{"formula": "isolated slab with 6 metal-atom layers built from bulk P42/nmc ZrO₂ in the (112) orientation", "case": "indices defined for lattice constants 3.6, 3.6, 5.2 Å, nothing adsorbed, not allowed to lower its symmetry", "xc": "HSE06 on r²SCAN+rVV10 geometries", "remark": "not checked against measurements; keeps its phase only while its symmetry is held; the k-mesh can miss a band edge", "ionization energy averaged over both surfaces [eV]": 6.22, "χ (mean of both faces) [eV]": 1.29, "computed VBM–CBM gap (counting any surface states) [eV]": 4.94}
{"formula": "a free-standing (001) film of 6 cation layers cut from tetragonal (P42/nmc) Hf0.5Zr0.5O2", "case": "indexed on a 3.6 × 3.6 × 5.2 Å cell, Hf and Zr in alternate planes, at +1.5% biaxial strain, bare, held to its symmetry", "xc": "one-shot HSE06 on r²SCAN+rVV10 orbitals and geometries", "remark": "not checked against measurements; keeps its phase only while its symmetry is held; the k-mesh can miss a band edge", "ionization energy averaged over both surfaces [eV]": 8.19, "χ (mean of both faces) [eV]": 3.01, "computed VBM–CBM gap (counting any surface states) [eV]": 5.18}
{"formula": "a free-standing (111) film of 8 cation layers cut from cubic P-43m HfO2", "case": "bare, held to its symmetry", "xc": "one-shot HSE06 on r²SCAN+rVV10 orbitals and geometries", "remark": "this method missed its lab check; keeps its phase only while its symmetry is held; the k-mesh can miss a band edge", "depth of the bulk valence band maximum below the higher of the two surface vacuum levels [eV]": 8.41, "ionization energy from the bulk VBM at the surface with the lower vacuum level [eV]": 8.36}